Computed values

compound & space group & system & functional & result \\
\hline
Ca3P2 & P-3m1 & - & DFT-r2SCAN & volume 26.6 Å³ per atom \\
monoclinic CsGdW$_{2}$O$_{8}$ & C2/c & - & PBE+U & energy of formation -2.65 eV per atom \\
tetragonal Ga$_{4}$PAs$_{2}$Sb & I-42m & - & DFT-PBEsol & transverse speed of sound in a polycrystal 2.841 km/s; elastic Debye temperature 328.5 K \\
tetragonal Sr$_{2}$ZrTiO$_{6}$ & P4/mmm & P4/mmm order with 67% unlike pairs & DFT-PBEsol & energy relative to the Fm-3m order 15.42 meV/atom \\